splitting of surface-bound CH3OH into surface-bound CH3O and H on the iridium (111) surface already carrying 1.9 cyclopentadienyl ligands per square nanometer, A = 1.61 nm² / RPBE//rev-vdW-DF2 (remark: the layer has a lower arrangement that the search missed) / activation barrier from the adsorbed reactant: 0.95 eV / reverse activation barrier from the separately adsorbed products: 0.53 eV
HCOOH(a) → HCO(a) + OH(a) on Mo(110) precovered with 2.7 × 10¹⁴ CH2CHCH2/cm², A = 1.12 nm² / rev-vdW-DF2 (remark: this method missed its lab check on clean surfaces' barriers) / activation barrier from the adsorbed reactant: 0.32 eV
reaction CpH* → (Cp)* + H* on Al-terminated D023-ZrAl3(110) / r2SCAN+rVV10//rev-vdW-DF2 (remark: the same calculation in rev-vdW-DF2 missed its lab check) / activation barrier from the adsorbed reactant: 0.88 eV / energy of the transition state relative to the gas-phase reactant: -0.34 eV
the reaction Ti(NH3)CpCl* → TiCpCl* + NH3* on N/Ti-terminated TiN(100) / rev-vdW-DF2 (remark: this method missed its lab check) / activation barrier from the adsorbed reactant: 0.09 eV
decomposition of surface-bound SiH2F to surface-bound SiH2 and fluorine adatom on Pt(111) / optB88-vdW//rev-vdW-DF2 (remark: the same calculation in rev-vdW-DF2 missed its lab check; only an estimate, as no saddle converged; further bonds break past the saddle; the top lies below the separated reactants or products) / activation barrier from the adsorbed reactant: 0.90 eV
reaction Rh(EtCp)(chd)* → Rh(cyclo[CH2CHCHCHCHCH])(EtCp)* + H* on Rh(211) precovered with 7.9 NH per nm², 1.78 nm² cell, chd: 1,3-cyclohexadiene / rev-vdW-DF2 (remark: this method missed its lab check on clean surfaces' barriers) / activation barrier from the adsorbed reactant: 1.61 eV / energy of the transition state relative to the gas-phase reactant: 0.58 eV
dissociation of adsorbed Mo(NH3)I2 into adsorbed Mo(NH2)I2 and H on Mo/N-terminated β-Mo2N(001) / rev-vdW-DF2 (remark: this method missed its lab check; the barrier may be too low, as DFT didn't follow the whole path) / activation barrier from the adsorbed reactant: 1.02 eV
reaction Cu(Me-amd)* → Cu(CH3NC(CH2)NCH3)* + H* on Al/Cu-terminated θ-CuAl2(101), Me-amd: N,N'-dimethylacetamidinate / optB88-vdW//rev-vdW-DF2 (remark: the same calculation in rev-vdW-DF2 missed its lab check) / activation barrier from the adsorbed reactant: 1.43 eV / energy of the transition state relative to the gas-phase reactant: -3.34 eV